| compound | space group | theory | volume [A^3/atom] |
|---|---|---|---|
| AuInSTe | Cc | BEEF-vdW | 31.6 |